DFT results

An O atom (bonded to 1 In and 2 Ga; 3.33 Å from the defect) at interstitial H (charge -1; as a hydroxyl; nearest metals Zn at 2.4 Å, Ga at 2.4 Å, Zn at 2.7 Å, In at 3.1 Å and In at 3.3 Å) in non-crystalline InGaZnO4 was studied in DFT (r2SCAN) (remark: not checked against measurements; a learned potential made the glass; metals trap two of the electrons, and in HSE06 such forms are almost never as stable as charge +1; includes a lasting rearrangement of the glass; without the cell's charged background, about 0.2 eV higher per unit of positive charge; with the core hole its sign may differ), where its initial-state oxygen 1s core-electron binding energy minus its mean value in the film without defects equals -0.31 eV and its O 1s binding energy shift without final-state effects, relative to the same atom in the absence of the defect equals 0.01 eV.